Computed values

crystal; space group; system; method; remark; result
PdBr2; C2/c, No. 15; conduction electrons; r2SCAN + spin-orbit coupling; The undoped crystal's own electrons and holes change the coefficient by 10 μV/K or more up to 10¹⁹ per cm³ at 900 K, and the second set's often at heavier doping and lower temperature too. Those values hang on the gap, and on giving electrons and holes the same relaxation time. r2SCAN usually makes a gap too narrow. HSE06 gives these bands a gap of 1.84 eV; "Seebeck coefficient (1e+18 cm⁻³ doping, 900 K) -388 μV/K; Seebeck coefficient (1e+19 cm⁻³ doping, 900 K) -472 μV/K; Seebeck coefficient (1e+20 cm⁻³ doping, 900 K) -320 μV/K; Seebeck coefficient (1e+21 cm⁻³ doping, 900 K) -148 μV/K"
Ag2HgSnTe2S2; C2, No. 5; conduction electrons; HSE06 + spin-orbit coupling; -; "Seebeck coefficient (1e+18 cm⁻³ doping, 900 K) -305 μV/K; Seebeck coefficient (1e+19 cm⁻³ doping, 900 K) -186 μV/K; Seebeck coefficient (1e+20 cm⁻³ doping, 900 K) -103 μV/K"
BaBi2O5; Cmcm, No. 63; holes in the valence band; r2SCAN + spin-orbit coupling; The undoped crystal's own electrons and holes change the coefficient by 10 μV/K or more up to 10²⁰ per cm³ at 300 K, up to 10²¹ at 600 K and up to 10²¹ at 900 K, and the second set's often at heavier doping and lower temperature too. Those values, of which some even have their sign reversed, hang on the overlap, and on giving electrons and holes the same relaxation time. r2SCAN can close a real gap. HSE06 gives these bands no gap; "Seebeck coefficient (1e+18 cm⁻³ doping, 900 K) -7 μV/K; Seebeck coefficient (1e+19 cm⁻³ doping, 900 K) -5 μV/K; Seebeck coefficient (1e+20 cm⁻³ doping, 900 K) 13 μV/K; Seebeck coefficient (1e+21 cm⁻³ doping, 900 K) 104 μV/K"
Y3CuGeS7; P63, No. 173; conduction electrons; r2SCAN + spin-orbit coupling; -; "Seebeck coefficient (1e+18 cm⁻³ doping, 900 K) -709 μV/K; Seebeck coefficient (1e+19 cm⁻³ doping, 900 K) -511 μV/K; Seebeck coefficient (1e+20 cm⁻³ doping, 900 K) -315 μV/K; Seebeck coefficient (1e+21 cm⁻³ doping, 900 K) -125 μV/K"
CsYZnSe3; Cmcm, No. 63; conduction electrons; r2SCAN + spin-orbit coupling; -; "Seebeck coefficient (1e+18 cm⁻³ doping, 900 K) -651 μV/K; Seebeck coefficient (1e+19 cm⁻³ doping, 900 K) -453 μV/K; Seebeck coefficient (1e+20 cm⁻³ doping, 900 K) -259 μV/K; Seebeck coefficient (1e+21 cm⁻³ doping, 900 K) -97 μV/K"
K2ZrO3; Pnma, No. 62; holes in the valence band; r2SCAN + spin-orbit coupling; -; "Seebeck coefficient (1e+18 cm⁻³ doping, 900 K) 810 μV/K; Seebeck coefficient (1e+19 cm⁻³ doping, 900 K) 612 μV/K; Seebeck coefficient (1e+20 cm⁻³ doping, 900 K) 414 μV/K; Seebeck coefficient (1e+21 cm⁻³ doping, 900 K) 220 μV/K"
PbTe; P63/mmc, No. 194; conduction electrons; r2SCAN + spin-orbit coupling; The undoped crystal's own electrons and holes change the coefficient by 10 μV/K or more up to 10¹⁹ per cm³ at 300 K, up to 10²⁰ at 600 K and up to 10²⁰ at 900 K, and the second set's often at heavier doping and lower temperature too. Those values, of which some even have their sign reversed, hang on the overlap, and on giving electrons and holes the same relaxation time. r2SCAN can close a real gap. HSE06 gives these bands no gap; "Seebeck coefficient (1e+18 cm⁻³ doping, 900 K) 1 μV/K; Seebeck coefficient (1e+19 cm⁻³ doping, 900 K) -3 μV/K; Seebeck coefficient (1e+20 cm⁻³ doping, 900 K) -45 μV/K; Seebeck coefficient (1e+21 cm⁻³ doping, 900 K) -64 μV/K"
MgIn2SnAs4; I-42m, No. 121; holes in the valence band; HSE06 + spin-orbit coupling; -; "Seebeck coefficient (1e+18 cm⁻³ doping, 900 K) 600 μV/K; Seebeck coefficient (1e+19 cm⁻³ doping, 900 K) 444 μV/K; Seebeck coefficient (1e+20 cm⁻³ doping, 900 K) 256 μV/K; Seebeck coefficient (1e+21 cm⁻³ doping, 900 K) 112 μV/K"
Cu2ZnSnS4; I-42m, No. 121; holes in the valence band; r2SCAN + spin-orbit coupling; The undoped crystal's own electrons and holes change the coefficient by 10 μV/K or more up to 10¹⁹ per cm³ at 600 K and up to 10²⁰ at 900 K, and the second set's often at heavier doping and lower temperature too. Those values, of which some even have their sign reversed, hang on the gap, and on giving electrons and holes the same relaxation time. r2SCAN usually makes a gap too narrow. HSE06 gives these bands a gap of 1.16 eV; "Seebeck coefficient (1e+18 cm⁻³ doping, 900 K) -100 μV/K; Seebeck coefficient (1e+19 cm⁻³ doping, 900 K) 72 μV/K; Seebeck coefficient (1e+20 cm⁻³ doping, 900 K) 334 μV/K; Seebeck coefficient (1e+21 cm⁻³ doping, 900 K) 174 μV/K"
Hg3BeTe4; I-42m, No. 121; holes in the valence band; HSE06 + spin-orbit coupling; -; "Seebeck coefficient (1e+18 cm⁻³ doping, 900 K) 323 μV/K; Seebeck coefficient (1e+19 cm⁻³ doping, 900 K) 390 μV/K; Seebeck coefficient (1e+20 cm⁻³ doping, 900 K) 208 μV/K; Seebeck coefficient (1e+21 cm⁻³ doping, 900 K) 75 μV/K"
ZrTi2Ni9; R-3m, No. 166; conduction electrons; HSE06 + spin-orbit coupling; -; "Seebeck coefficient (1e+18 cm⁻³ doping, 900 K) 16 μV/K; Seebeck coefficient (1e+19 cm⁻³ doping, 900 K) 16 μV/K; Seebeck coefficient (1e+20 cm⁻³ doping, 900 K) 15 μV/K; Seebeck coefficient (1e+21 cm⁻³ doping, 900 K) 8 μV/K"
Al5P3Se3; Pmm2; electrons; r2SCAN + spin-orbit coupling; -; "Seebeck coefficient (1e+18 cm⁻³ doping, 900 K) -593 μV/K; Seebeck coefficient (1e+19 cm⁻³ doping, 900 K) -398 μV/K; Seebeck coefficient (1e+20 cm⁻³ doping, 900 K) -217 μV/K; Seebeck coefficient (1e+21 cm⁻³ doping, 900 K) -81 μV/K"